crystal  symmetry  case  method  result
C2CaCoNi  I-4m2, no. 119  -  PBEsol  bulk modulus K 138 GPa
HfS7SeSn3  R3m, no. 160  under biaxial strain of -1.6% in the (0001) plane  SCAN  effective mass of electrons 0.41 m0
Ca2MnRh3  R-3m, no. 166  -  SevenNet-0 (machine-learned potential)  isotropic shear modulus μ (Hill approximation) 21.59 GPa; Hill Young's modulus EH 60.10 GPa; C11 136.1 GPa; C12 83.29 GPa; C13 65.23 GPa; C33 137.8 GPa
Zr2CoNiSb2  P-4m2  on the lattice of Zr2CoNiBi2  MACE-MPA-0 (machine-learned potential)  bulk modulus K 100 GPa